Within r2SCAN, orthorhombic MnCoSb in Pnma, orthorhombic is found to have an average volume per atom of 16.5 Å3/atom.
Within HSE06, RbAuO in I4/mmm is found to have an average volume per atom of 24.7 Å3/atom.